Computed values

According to HSE06, V_O near the interfaces of SiO₂ on the two polar faces of 4H-SiC (1.2 Å into the amorphous SiO2 from interface 2, the C face, (000-1), of 4H-SiC against SiO2, total charge 0, reaction: among the atoms of Si-Si + H2, a step that breaks H-H and forms Si-H and Si-H) (remark: one path at one site in one model; a more direct path may be much lower; not checked against measurements) has an energy of the transition state relative to the neutral site alone and H2 in the gas of 0.82 eV.